Simulation summary

When the initial uptake of (cyclopentadienyl)tris(dimethylamido)hafnium after the inhibitor 1,3-dimethylimidazol-2-ylidene (100 Pa; a full layer wherever it stays) on bare Cu(111) vs. a-HfO2 (6.7 OH/nm²) (precursor pressure at the surface 10 Pa) is calculated with transition-state theory on rev-vdW-DF2//r2SCAN+rVV10 (no better than guessing on published processes) (remark: this method missed its lab check on sticking probabilities; first steps on ideal surfaces, not a film's selectivity; one patch of a glass that a learned potential made; this approach missed its lab check on selectivity; uptake on Cu(111) is rough), the log10 of the uptake rate on Cu(111) over that on HfO2 (250 °C) is -18.2 and the log10 of the uptake rate on Cu(111) over that on HfO2 (350 °C) is -16.0.